First-principles data

Q: What does r2SCAN+U and HSE06 give for Fe₂Sr₃O₅ (space group #71)?
A: The static ε_r is 14.

Task: estimate the r²SCAN result for Li₂O₂ (dilithium peroxide) (space group #187).
Answer: static ε_r 9

Task: estimate the r2SCAN and r2SCAN+rVV10 result for Bi₂Ba₄O (space group #107).
Answer: static ε_r 22

Q: What does r2SCAN+U and HSE06 give for RuCoF₆ (space group #148)?
A: The static ε_r is 6.

Task: estimate the r2SCAN and r2SCAN+rVV10 result for SnSeS (space group C2/m).
Answer: static ε_r 14

Task: estimate the r2SCAN and r2SCAN+rVV10 result for monoclinic potassium hexabromotellurate(IV).
Answer: static ε_r 7

Q: What does r2SCAN and r2SCAN+rVV10 give for vacancy-ordered double perovskite cesium hexabromotellurate(IV)?
A: The static ε_r is 7.

Task: estimate the r²SCAN result for calcium titanate-type magnesium aluminium oxide.
Answer: static ε_r 14
As measured, MgAl2O4 (spinel, Fd-3m) has a static permittivity of 8.4 (single crystal, 298 K, at 1 MHz).

Task: estimate the r2SCAN+U and HSE06 result for spinel Cr₄FeCuS₈.
Answer: static ε_r 13

Task: estimate the PBEsol+U result for Ba3Fe2PtO9 (space group P63mc).
Answer: static ε_r 31

Task: estimate the r2SCAN and r2SCAN+rVV10 result for ZnSb₂F₈ (space group #12).
Answer: static ε_r 12

Q: What does r²SCAN give for Ca₂SnO₄ (dicalcium stannate) (space group #55)?
A: The static ε_r is 12.

Task: estimate the r²SCAN result for half-Heusler SnPtTi.
Answer: static ε_r 24

Q: What does r2SCAN and PBEsol+U give for AgPdS₂O₈ (space group #12)?
A: The static ε_r is 15.

Q: What does r²SCAN give for Bi₂Ba₃TeO₉ (space group #165)?
A: The static ε_r is 34.

Task: estimate the r2SCAN and r2SCAN+rVV10 result for Li₂ZnI₄ (lithium tetraiodozincate) (space group #62).
Answer: static ε_r 9

Q: What does r²SCAN give for KN₅ (potassium pentazolate) (space group #62)?
A: The static ε_r is 4.

Task: estimate the r²SCAN result for CdCuAgSiS₄ (space group #82).
Answer: static ε_r 9

Q: What does r²SCAN give for Ca₃PN (space group #221)?
A: The static ε_r is 42.

Q: What does r²SCAN give for Zn₂CdS₃ (space group #9)?
A: The static ε_r is 9.

Q: What does r2SCAN+U and HSE06 give for FeCN2 (space group P63/mmc)?
A: The static ε_r is 11.

Task: estimate the r2SCAN and r2SCAN+rVV10 result for As2Se3 (space group Pnma).
Answer: static ε_r 89
Measurements on As2Se3 (amorphous) find a static permittivity of 8.87 (298 K, at wavelength 10^8 um (about 3 MHz)).

Task: estimate the r2SCAN and r2SCAN+rVV10 result for AuK₃Se₂ (space group #167).
Answer: static ε_r 6

Task: estimate the r2SCAN and HSE06 result for CuCaP₂O₇ (space group #14).
Answer: static ε_r 8
Experiment gives it a static permittivity of 7.33 (ceramic, microwave frequency).